4H-silicon carbide (P6₃mc, hexagonal), silicon vacancy adjacent to an oxygen atom occupying a carbon lattice site, 4H polytype, charge -1, spin 1/2, on the hexagonal site of C and the quasi-cubic site of Si, about C1 symmetry, nucleus: C with 3 Si at 1.78 to 1.79 Å, 3.37 Å from the atom with the most spin by DD-PBE0 on HSE06 geometries => isotropic HFCC for ¹³C 21.0 MHz, anisotropic ¹³C HFC A_aniso (A∥ = A_iso + 2A_aniso) 7.96 MHz, Voronoi atomic spin population ρ 0.087 electrons
the gas-phase dissociative ionization e⁻ + WClBr → WBr + Cl⁺ + 2 e⁻ by ωB97M-V//ωB97X-D3(BJ) (remark: not checked against measurements; a ground state's spin is unsure) => 0 K thermochemical threshold energy 17.54 eV
monoclinic HfO2 (P21/c), Al on Hf's site next to interstitial H, net spin 1 μB at charge -1 and 0 μB at charge -2, in a metastable form at charge -2 by DD-r²SCAN (remark: one charge is never the lowest (negative U); depends on the cell's size) => double acceptor level (−1/−2) above Ev 6.33 eV, double acceptor level (−1/−2) below Ec 0.25 eV
a-Ga-Zn-O (cation ratio Ga:Zn = 5:1), H atom (neighbours Ga at 1.55 Å (which has 3 O), Ga at 2.18 Å (3 O); nearest O at 2.46 and 2.74 Å) at an O vacancy holding one H (charge 0; as H on metal; the missing O was bonded to 3 Ga; nearest metals Ga at 1.7 Å, Ga at 1.8 Å, Ga at 2.0 Å, Ga at 3.2 Å and Ga at 3.5 Å) by r2SCAN (remark: not checked against measurements; a learned potential made the glass; this form is never the stable one in HSE06) => A_iso(¹H) 117 MHz, principal value of A(¹H) with the smallest magnitude 110 MHz, ¹H hyperfine coupling tensor principal component (intermediate in magnitude) 112 MHz, ¹H hyperfine coupling tensor principal component (largest in magnitude) 128 MHz
monoclinic ordered Hf₀.₅Zr₀.₅O₂ (Pc, monoclinic), platinum interstitial migration, an ordered alloy, path: the lowest for long-range travel along one line, charge +2 by r2SCAN (remark: a rival form or path lies close; not checked against measurements) => activation energy for migration under hydrostatic strain, volume change -1.5% 2.308 eV, activation energy for migration under hydrostatic strain, volume change +1.5% 2.127 eV, diffusion barrier at -2% equibiaxial strain in the (001) plane 2.260 eV, diffusion barrier at +2% equibiaxial strain in the (001) plane 2.249 eV, hopping barrier at ε = -1% under uniaxial stress σ ∥ [100] 2.164 eV, hopping barrier at ε = +1% under uniaxial stress σ ∥ [100] 2.260 eV
electron-attachment-induced fragmentation of vapor-phase SeHI into SeI⁻ and neutral H by CCSD(T)//ωB97X-D3(BJ) (remark: not checked against measurements) => 0 K thermochemical threshold energy 0.47 eV
alpha-alumina, aluminum vacancy, charge +2, spin 3/2, about C1 symmetry, nucleus: O with 3 Al at 1.87 to 1.93 Å, with the most spin, mean of 2 alike by r²SCAN on HSE06 geometries (remark: a lower, rearranged state exists; the state is in doubt) => ¹⁷O quadrupolar coupling constant CQ -11.7 MHz, Voronoi atomic spin population ρ 0.717 electrons
the aqueous conversion of [Al(C6H13NO4)(OH)(H2O)4]²⁺ (octahedral, singlet, ligand bound by 1 carboxyl O, protonated at alcohol O ×2 and amine N) to [Al(C6H12NO4)(H2O)2]²⁺ (octahedral, singlet, ligand bound by 2 alcohol OH, 1 amine N and 1 carboxyl O, protonated at coordinated alcohol O ×2), balanced by liquid water; ligand, in any protonation state: bicinate by ωB97M-V/SMD//B3LYP-D4 with no outer waters (remark: not checked against measurements) => standard Gibbs energy change at 25 °C -14.8 kJ/mol
Mo(110)-(2×1) with 0.5 ML of O in threefold hollow sites, Cl atom (bonded to 3 Mo of the surface) of reacted SiH2Cl2 (split into ClH2Si (on O) and Cl (on Mo)), at a coverage of 0.89/nm² by RPBE ΔSCF on r²SCAN+rVV10 geometries (remark: its lab check passed, but had no case like this; other products may be lower) => Cl 2p3/2 binding energy (referenced to the Fermi level, calibrated to one measured line) 199.12 eV
amorphous In-Ga-Zn oxide (In:Ga:Zn = 5:1:3), O atom (bonded to 1 In and 3 Zn at 1.84 to 2.21 Å), defect-free, quenched sample 1 by r²SCAN with semicore states (remark: such values missed their lab check; a learned potential made the glass) => NQCC C_Q for ¹⁷O -2.43 MHz
amorphous In-Ga-Zn oxide (In:Ga:Zn = 4:1:1), O atom (bonded to 3 In and 1 Zn; to 3 In without the defect; 3.30 Å from the defect) at interstitial H (charge -1; as a hydroxyl; nearest metals Ga at 2.3 Å, In at 2.4 Å, In at 2.6 Å, Zn at 2.7 Å and In at 2.7 Å) by LAK on r²SCAN geometries (remark: such values missed their lab check; a learned potential made the glass; metals trap two of the electrons, and in HSE06 such forms are almost never as stable as charge +1) => NQCC C_Q for ¹⁷O -2.68 MHz
Si–Si bond cleavage in the silicon cluster model SiH₂(SiH₃)-SiH₃ by HF with HCl in aqueous solution, with 3 extra waters treated explicitly, 1 mol L⁻¹ preassembled etchant, direct pathway involving no adduct by LC-ωPBE-D3(BJ)/SMD//B3LYP-D4 (remark: this method missed its lab check) => maximum Gibbs energy rise from the reactants or any minimum to a later transition state at 25 °C 145.0 kJ/mol, log10 of the Eyring rate constant per bond (s⁻¹) at 25 °C and 1 M preassociated etchant -12.6